crystal & system & functional & remark & result \\
\hline
2H-tungsten diselenide & N$_{\mathrm{Se}}$–Ta$_{\mathrm{W}}$ complex, 2H polytype, at the measured lattice, charge 0, atom: Ta with 1 N at 2.02 Å and 5 Se at 2.58 to 2.62 Å, part of the defect & PBEsol ΔSCF on r2SCAN geometries & such values missed their lab check, which had only other elements; the frozen core may make Ta's shifts 10 to 20% too large & Ta 4f BE shift referenced to the tantalum-on-tungsten defect with charge -1 0.47 eV \\
a-Al$_{2}$O$_{3}$ between two TaN(001) contacts (4.8 extra O/nm²) & Ta atom (bonded to 1 O at 2.03 Å and 4 N at 2.15 to 2.27 Å; 2.3 Å from the defect's centre; in the electrode's outer plane) at an N vacancy (in the electrode's outer plane) in a stack & PBEsol ΔSCF on r2SCAN geometries & atoms' shifts narrowly missed their lab check; one small model of the interface; the stack has a lower, rebuilt form & defect-induced shift in the Ta 4f binding energy of the same atom -0.38 eV; Ta 4f chemical shift due to initial-state effects, relative to the same atom in the defect-free system -0.40 eV; Ta 4f ΔBE, final-state part (with defect minus without, same atom) 0.02 eV \\